K2AgVS4 [C2/c], neutral V-on-Ag antisite, 32-atom cell, from the pure elements by DFT (r2SCAN) => formation energy -1.6 eV
SrMgS2O8 [R-3, #148], F-for-O substitution (F_O) (3-fold site), 1 of 24 replaced by BEEF-vdW => total spin moment ms of the cell 1 μB, largest local spin magnetic moment μ_spin 0.275 μB
Mg3Y3Pd2Au, thin film exposing the (10-10) face, ~13 Å thick, indexed on the ordered crystal's axes by DFT (LDA) => workfunction 3.4 eV
Sr2Rh3Sn [R-3m, #166], Ca-for-Sr substitution (Ca_Sr), 1 of 8 replaced by PET-OMat-S (machine-learned potential) => energy of substitution -0.3 eV
Y8P3Te4Se [R-3m, #166] by DFT (LDA) => density of states within about 0.4 eV of the Fermi energy 0.384 states/eV per atom
RuIr3S8 [R-3] by DFT-PBEsol => density of states within about 0.4 eV of the Fermi energy 0.609 states/eV per atom, polycrystalline shear modulus in the Voigt-Reuss-Hill approximation 108.2 GPa, Young's modulus E in the Hill approximation 272.4 GPa, highest Γ-point phonon frequency of the simulation cell 420.6 cm^-1, energy relative to the composition-weighted average of IrS2 and RuS2 in their Pa-3 forms 4.973 meV per atom, VRH Poisson's ratio 0.259
Y2Ni2Sn [P2/m, #10] by DFT (LDA) => calculated energy band gap 0.0 eV
Y3Sc4N7 [R-3m], neutral Y-on-Sc antisite (site 1 of 2), 42-atom cell, from the pure elements by r2SCAN+D3(BJ) => formation energy 0.6 eV
CaCu3SiGe3O12 [R-3] by hybrid DFT (HSE06) => polycrystalline shear modulus in the Voigt-Reuss-Hill approximation 151.4 GPa, Young's modulus E in the Hill approximation 377.1 GPa, largest local spin magnetic moment μ_spin 0.755 μB, energy relative to the composition-weighted average of CaCu3Ge4O12 and CaCu3Si4O12 in their Im-3 forms 6.304 meV per atom, VRH Poisson's ratio 0.245, speed of sound (longitudinal, polycrystalline) 8.579 km s⁻¹
WSSe [Pnma, #62], free-standing 2D crystal, number of layers: 3 by r2SCAN+D3(BJ) => EA 3.8 eV
Sc6GaN7 [I4/mmm, #139] by BEEF-vdW => calculated gap between the highest occupied and lowest unoccupied levels 0.158 eV
Mn2Ga2Sn (10-10) [P-3m1, #164], film thickness 11.3 Å by DFT (LDA) => density of states within about 0.2 eV of the Fermi energy 0.768 states/eV per atom, spin polarization P close to the Fermi level -42.84 %, largest local spin magnetic moment μ_spin 3.788 μB
orthorhombic Ba2SiO4 [Pnma], H substituting for O (site 2 of 3), 1 in 16 by DFT-PBEsol => total spin moment ms of the cell 1 μB, largest local spin magnetic moment μ_spin 0.077 μB
CsGaSe2 [C2/c], Si substituting for Ga, 1 in 8 by WC (remark: doubtful: it includes the strain energy of another functional's geometry) => energy of substitution 1.7 eV
Rh8Cu (110) [I4/mmm, #139], film thickness 11.3 Å by r2SCAN+SOC (remark: doubtful: it includes the strain energy of another functional's geometry) => E_surf 2.5 J m⁻²
Ga5NPAs3 [Imm2, #44] by hybrid DFT (HSE06) => cell length a 3.832 Å, cell parameter along the b axis 3.832 Å, length of lattice vector c 26.77 Å, volumetric mass density 5.224 g/cm3, mean nearest-neighbour distance 2.309 Å, shortest interatomic distance 2.124 Å